Computed values

| crystal | symmetry | theory | result |
|---|---|---|---|
| wurtzite magnesium telluride | - | r2SCAN+rVV10 | 298 K rms displacement ⟨u_c²⟩^(1/2) of magnesium atoms 0.145 angstrom; Mg RMS displacement ⊥ c at 298 K 0.142 angstrom; 298 K rms displacement ⟨u_c²⟩^(1/2) of tellurium atoms 0.131 angstrom; Te RMS displacement ⊥ c at 298 K 0.131 angstrom |
| FeMo3S4 | P-1 | DFT-r2SCAN | root mean square displacement (RMSD) of S along the crystallographic a axis at 298 K 0.076 angstrom; rms displacement of S along the b axis at 298 K 0.077 angstrom; 298 K rms displacement ⟨u_c²⟩^(1/2) of sulfur atoms 0.075 angstrom |
| CdP2 | Pna21 | DFT-r2SCAN | root mean square displacement (RMSD) of Cd along the crystallographic a axis at 298 K 0.106 angstrom; rms displacement of Cd along the b axis at 298 K 0.110 angstrom; 298 K rms displacement ⟨u_c²⟩^(1/2) of cadmium atoms 0.114 angstrom; root mean square displacement (RMSD) of P along the crystallographic a axis at 298 K 0.095 angstrom; rms displacement of P along the b axis at 298 K 0.093 angstrom; 298 K rms displacement ⟨u_c²⟩^(1/2) of phosphorus atoms 0.093 angstrom |
| Ca2LuRuO6 | P21/c | DFT-r2SCAN | root mean square displacement (RMSD) of Ca along the crystallographic a axis at 298 K 0.084 angstrom; rms displacement of Ca along the b axis at 298 K 0.079 angstrom; 298 K rms displacement ⟨u_c²⟩^(1/2) of calcium atoms 0.089 angstrom; root mean square displacement (RMSD) of Lu along the crystallographic a axis at 298 K 0.063 angstrom; rms displacement of Lu along the b axis at 298 K 0.061 angstrom; 298 K rms displacement ⟨u_c²⟩^(1/2) of lutetium atoms 0.064 angstrom |
| EuRbS4Si | P2_12_12_1 | r2SCAN+rVV10 | root mean square displacement (RMSD) of Rb along the crystallographic a axis at 298 K 0.200 angstrom; rms displacement of Rb along the b axis at 298 K 0.157 angstrom; 298 K rms displacement ⟨u_c²⟩^(1/2) of rubidium atoms 0.130 angstrom; root mean square displacement (RMSD) of Eu along the crystallographic a axis at 298 K 0.102 angstrom; rms displacement of Eu along the b axis at 298 K 0.111 angstrom; 298 K rms displacement ⟨u_c²⟩^(1/2) of europium atoms 0.116 angstrom |
| AlCuMg2Se4 | I-42m | DFT-r2SCAN | 298 K rms displacement ⟨u_c²⟩^(1/2) of copper atoms 0.149 angstrom; Cu RMS displacement ⊥ c at 298 K 0.140 angstrom; 298 K rms displacement ⟨u_c²⟩^(1/2) of magnesium atoms 0.116 angstrom; Mg RMS displacement ⊥ c at 298 K 0.118 angstrom; 298 K rms displacement ⟨u_c²⟩^(1/2) of aluminum atoms 0.100 angstrom; Al RMS displacement ⊥ c at 298 K 0.103 angstrom |
| CuFeO3SSr2 | P4/nmm | DFT-r2SCAN | 298 K rms displacement ⟨u_c²⟩^(1/2) of oxygen atoms 0.091 angstrom; O RMS displacement ⊥ c at 298 K 0.087 angstrom; 298 K rms displacement ⟨u_c²⟩^(1/2) of sulfur atoms 0.091 angstrom; S RMS displacement ⊥ c at 298 K 0.086 angstrom |
| GaOCl | Pmmn | r2SCAN+rVV10 | root mean square displacement (RMSD) of Ga along the crystallographic a axis at 298 K 0.073 angstrom; rms displacement of Ga along the b axis at 298 K 0.068 angstrom; 298 K rms displacement ⟨u_c²⟩^(1/2) of gallium atoms 0.105 angstrom; root mean square displacement (RMSD) of O along the crystallographic a axis at 298 K 0.083 angstrom; rms displacement of O along the b axis at 298 K 0.070 angstrom; 298 K rms displacement ⟨u_c²⟩^(1/2) of oxygen atoms 0.106 angstrom |
| CdDy2Pd2 | P4/mbm | DFT-r2SCAN | 298 K rms displacement ⟨u_c²⟩^(1/2) of dysprosium atoms 0.086 angstrom; Dy RMS displacement ⊥ c at 298 K 0.102 angstrom; 298 K rms displacement ⟨u_c²⟩^(1/2) of palladium atoms 0.111 angstrom; Pd RMS displacement ⊥ c at 298 K 0.106 angstrom; 298 K rms displacement ⟨u_c²⟩^(1/2) of cadmium atoms 0.140 angstrom; Cd RMS displacement ⊥ c at 298 K 0.100 angstrom |
| Mg3FeO4 | P21/m | r2SCAN+U | root mean square displacement (RMSD) of O along the crystallographic a axis at 298 K 0.066 angstrom; rms displacement of O along the b axis at 298 K 0.070 angstrom; 298 K rms displacement ⟨u_c²⟩^(1/2) of oxygen atoms 0.067 angstrom |
| CoCrCuO4 | P4_122 | r2SCAN+U | 298 K rms displacement ⟨u_c²⟩^(1/2) of oxygen atoms 0.068 angstrom; O RMS displacement ⊥ c at 298 K 0.064 angstrom |
| double perovskite Ca2GaNbO6 | - | DFT-r2SCAN | root mean square displacement (RMSD) of Nb along the crystallographic a axis at 298 K 0.056 angstrom; rms displacement of Nb along the b axis at 298 K 0.055 angstrom; 298 K rms displacement ⟨u_c²⟩^(1/2) of niobium atoms 0.055 angstrom; root mean square displacement (RMSD) of O along the crystallographic a axis at 298 K 0.077 angstrom; rms displacement of O along the b axis at 298 K 0.078 angstrom; 298 K rms displacement ⟨u_c²⟩^(1/2) of oxygen atoms 0.078 angstrom |
| HfVGe | P4/nmm | DFT-r2SCAN | 298 K rms displacement ⟨u_c²⟩^(1/2) of hafnium atoms 0.059 angstrom; Hf RMS displacement ⊥ c at 298 K 0.060 angstrom; 298 K rms displacement ⟨u_c²⟩^(1/2) of vanadium atoms 0.056 angstrom; V RMS displacement ⊥ c at 298 K 0.070 angstrom; 298 K rms displacement ⟨u_c²⟩^(1/2) of germanium atoms 0.063 angstrom; Ge RMS displacement ⊥ c at 298 K 0.063 angstrom |
| AlLaO6Pt | P312 | DFT-r2SCAN | 298 K rms displacement ⟨u_c²⟩^(1/2) of oxygen atoms 0.095 angstrom; O RMS displacement ⊥ c at 298 K 0.090 angstrom |
| CaMnO4Si | Pnma | r2SCAN+U | root mean square displacement (RMSD) of Ca along the crystallographic a axis at 298 K 0.075 angstrom; rms displacement of Ca along the b axis at 298 K 0.076 angstrom; 298 K rms displacement ⟨u_c²⟩^(1/2) of calcium atoms 0.083 angstrom; root mean square displacement (RMSD) of Mn along the crystallographic a axis at 298 K 0.098 angstrom; rms displacement of Mn along the b axis at 298 K 0.082 angstrom; 298 K rms displacement ⟨u_c²⟩^(1/2) of manganese atoms 0.081 angstrom |
| KMo5O13 | P2_1 | r2SCAN+U | root mean square displacement (RMSD) of K along the crystallographic a axis at 298 K 0.161 angstrom; rms displacement of K along the b axis at 298 K 0.103 angstrom; 298 K rms displacement ⟨u_c²⟩^(1/2) of potassium atoms 0.152 angstrom; root mean square displacement (RMSD) of Mo along the crystallographic a axis at 298 K 0.067 angstrom; rms displacement of Mo along the b axis at 298 K 0.067 angstrom; 298 K rms displacement ⟨u_c²⟩^(1/2) of molybdenum atoms 0.068 angstrom |
| AsRuSb | Pmn2_1 | DFT-r2SCAN | root mean square displacement (RMSD) of Ru along the crystallographic a axis at 298 K 0.055 angstrom; rms displacement of Ru along the b axis at 298 K 0.055 angstrom; 298 K rms displacement ⟨u_c²⟩^(1/2) of ruthenium atoms 0.054 angstrom; root mean square displacement (RMSD) of Sb along the crystallographic a axis at 298 K 0.064 angstrom; rms displacement of Sb along the b axis at 298 K 0.060 angstrom; 298 K rms displacement ⟨u_c²⟩^(1/2) of antimony atoms 0.062 angstrom |
| Cl2LaO2U | P4mm | r2SCAN+U | 298 K rms displacement ⟨u_c²⟩^(1/2) of chlorine atoms 0.098 angstrom; Cl RMS displacement ⊥ c at 298 K 0.114 angstrom |
| GaK3S3 | P2_1/c | r2SCAN+rVV10 | root mean square displacement (RMSD) of S along the crystallographic a axis at 298 K 0.149 angstrom; rms displacement of S along the b axis at 298 K 0.172 angstrom; 298 K rms displacement ⟨u_c²⟩^(1/2) of sulfur atoms 0.135 angstrom |
| InNi2O6Sb | R3 | r2SCAN+U | 298 K rms displacement ⟨u_c²⟩^(1/2) of nickel atoms 0.067 angstrom; Ni RMS displacement ⊥ c at 298 K 0.063 angstrom; 298 K rms displacement ⟨u_c²⟩^(1/2) of indium atoms 0.065 angstrom; In RMS displacement ⊥ c at 298 K 0.060 angstrom; 298 K rms displacement ⟨u_c²⟩^(1/2) of antimony atoms 0.054 angstrom; Sb RMS displacement ⊥ c at 298 K 0.052 angstrom |
| Cr3KS5 | C2/m | DFT-r2SCAN | root mean square displacement (RMSD) of K along the crystallographic a axis at 298 K 0.148 angstrom; rms displacement of K along the b axis at 298 K 0.122 angstrom; 298 K rms displacement ⟨u_c²⟩^(1/2) of potassium atoms 0.143 angstrom; root mean square displacement (RMSD) of Cr along the crystallographic a axis at 298 K 0.081 angstrom; rms displacement of Cr along the b axis at 298 K 0.070 angstrom; 298 K rms displacement ⟨u_c²⟩^(1/2) of chromium atoms 0.076 angstrom |
| Er3NdS6 | P2_1/m | DFT-r2SCAN | root mean square displacement (RMSD) of Nd along the crystallographic a axis at 298 K 0.082 angstrom; rms displacement of Nd along the b axis at 298 K 0.075 angstrom; 298 K rms displacement ⟨u_c²⟩^(1/2) of neodymium atoms 0.083 angstrom; root mean square displacement (RMSD) of Er along the crystallographic a axis at 298 K 0.088 angstrom; rms displacement of Er along the b axis at 298 K 0.081 angstrom; 298 K rms displacement ⟨u_c²⟩^(1/2) of erbium atoms 0.083 angstrom |
| Cu2HgSnTe4 | I-42m | r2SCAN+rVV10 | 298 K rms displacement ⟨u_c²⟩^(1/2) of copper atoms 0.145 angstrom; Cu RMS displacement ⊥ c at 298 K 0.137 angstrom; 298 K rms displacement ⟨u_c²⟩^(1/2) of mercury atoms 0.148 angstrom; Hg RMS displacement ⊥ c at 298 K 0.159 angstrom; 298 K rms displacement ⟨u_c²⟩^(1/2) of tin atoms 0.109 angstrom; Sn RMS displacement ⊥ c at 298 K 0.115 angstrom |
| AgCrF6Mg | P-31c | r2SCAN+U | 298 K rms displacement ⟨u_c²⟩^(1/2) of silver atoms 0.108 angstrom; Ag RMS displacement ⊥ c at 298 K 0.130 angstrom; 298 K rms displacement ⟨u_c²⟩^(1/2) of magnesium atoms 0.134 angstrom; Mg RMS displacement ⊥ c at 298 K 0.096 angstrom; 298 K rms displacement ⟨u_c²⟩^(1/2) of chromium atoms 0.118 angstrom; Cr RMS displacement ⊥ c at 298 K 0.090 angstrom |
| Ni3P-type GeTa3 | - | DFT-r2SCAN | 298 K rms displacement ⟨u_c²⟩^(1/2) of tantalum atoms 0.064 angstrom; Ta RMS displacement ⊥ c at 298 K 0.063 angstrom; 298 K rms displacement ⟨u_c²⟩^(1/2) of germanium atoms 0.065 angstrom; Ge RMS displacement ⊥ c at 298 K 0.068 angstrom |
| Cs2Pt3S4 | Fmmm | r2SCAN+rVV10 | root mean square displacement (RMSD) of Cs along the crystallographic a axis at 298 K 0.151 angstrom; rms displacement of Cs along the b axis at 298 K 0.147 angstrom; 298 K rms displacement ⟨u_c²⟩^(1/2) of cesium atoms 0.159 angstrom; root mean square displacement (RMSD) of Pt along the crystallographic a axis at 298 K 0.111 angstrom; rms displacement of Pt along the b axis at 298 K 0.097 angstrom; 298 K rms displacement ⟨u_c²⟩^(1/2) of platinum atoms 0.148 angstrom |
| ZrSi2 (zirconium disilicide) | Cmcm | DFT-r2SCAN | root mean square displacement (RMSD) of Zr along the crystallographic a axis at 298 K 0.054 angstrom; rms displacement of Zr along the b axis at 298 K 0.057 angstrom; 298 K rms displacement ⟨u_c²⟩^(1/2) of zirconium atoms 0.055 angstrom; root mean square displacement (RMSD) of Si along the crystallographic a axis at 298 K 0.069 angstrom; rms displacement of Si along the b axis at 298 K 0.076 angstrom; 298 K rms displacement ⟨u_c²⟩^(1/2) of silicon atoms 0.065 angstrom |
| CuLa2O12Se4 | P2_1/c | DFT-r2SCAN | root mean square displacement (RMSD) of Se along the crystallographic a axis at 298 K 0.101 angstrom; rms displacement of Se along the b axis at 298 K 0.132 angstrom; 298 K rms displacement ⟨u_c²⟩^(1/2) of selenium atoms 0.091 angstrom; root mean square displacement (RMSD) of O along the crystallographic a axis at 298 K 0.150 angstrom; rms displacement of O along the b axis at 298 K 0.157 angstrom; 298 K rms displacement ⟨u_c²⟩^(1/2) of oxygen atoms 0.106 angstrom |
| AlCoCuO4 | P4_122 | r2SCAN+U | 298 K rms displacement ⟨u_c²⟩^(1/2) of oxygen atoms 0.066 angstrom; O RMS displacement ⊥ c at 298 K 0.066 angstrom |
| RhSbO4 | P21/c | DFT-r2SCAN | root mean square displacement (RMSD) of O along the crystallographic a axis at 298 K 0.077 angstrom; rms displacement of O along the b axis at 298 K 0.084 angstrom; 298 K rms displacement ⟨u_c²⟩^(1/2) of oxygen atoms 0.077 angstrom |
| Sr2GeO4 (strontium orthogermanate) | Fddd | DFT-r2SCAN | root mean square displacement (RMSD) of Sr along the crystallographic a axis at 298 K 0.090 angstrom; rms displacement of Sr along the b axis at 298 K 0.098 angstrom; 298 K rms displacement ⟨u_c²⟩^(1/2) of strontium atoms 0.084 angstrom; root mean square displacement (RMSD) of Ge along the crystallographic a axis at 298 K 0.074 angstrom; rms displacement of Ge along the b axis at 298 K 0.085 angstrom; 298 K rms displacement ⟨u_c²⟩^(1/2) of germanium atoms 0.077 angstrom |
| Al2BiSb | I-42d | r2SCAN+rVV10 | 298 K rms displacement ⟨u_c²⟩^(1/2) of aluminum atoms 0.112 angstrom; Al RMS displacement ⊥ c at 298 K 0.113 angstrom; 298 K rms displacement ⟨u_c²⟩^(1/2) of bismuth atoms 0.106 angstrom; Bi RMS displacement ⊥ c at 298 K 0.107 angstrom; 298 K rms displacement ⟨u_c²⟩^(1/2) of antimony atoms 0.102 angstrom; Sb RMS displacement ⊥ c at 298 K 0.104 angstrom |